Computed values

formula	space group	theory	remark	excess of the least direct gap over the band gap by DD-r2SCANH [eV]
RbErMgBr6	No. 149	DD-r2SCANH	4f levels left out	0.00
TlIn2I3	P-3m1	DD-r2SCANH with spin-orbit coupling	-	0.26
Cs2NaAs3O9	No. 146	DD-r2SCANH with spin-orbit coupling	-	0.19
RbKMgCl4	No. 62	DD-r2SCANH with spin-orbit coupling	-	0.02
Mg3BeS4	No. 121	DD-r2SCANH	-	0.00
VOF3	No. 148	DD-r2SCANH	-	0.00
KTlSe	P3m1	DD-r2SCANH with spin-orbit coupling	-	0.12
CaCO3	No. 5	DD-r2SCANH	-	0.04
Nb2MoO8	No. 35	DD-r2SCANH with spin-orbit coupling	-	0.10
bixbyite Y2O3	-	DD-r2SCANH with spin-orbit coupling	-	0.03
Y2Hf2O7 pyrochlore	-	DD-r2SCANH with spin-orbit coupling	-	0.00
CsRu(CN)3	R3m	DD-r2SCANH with spin-orbit coupling	-	0.00
CsAsO3	No. 64	DD-r2SCANH with spin-orbit coupling	-	0.00
LiAg2SbSeS3	No. 7	DD-r2SCANH with spin-orbit coupling	-	0.00
Ga4SnO8	C2/m	DD-r2SCANH with spin-orbit coupling	-	0.04
Ba2AlNbO6	Fm-3m	DD-r2SCANH with spin-orbit coupling	-	0.00